GFN1-xTB (tight binding) run on As₂BiGa₄P (space group Amm2, No. 38) finished: volume per atom = 27 Å³ per atom
optB88-vdW run on La₃P₃Se₂Sr₃Te (space group Cm, No. 8) (remark: doubtful) finished: conduction-band effective mass = 0.38 m₀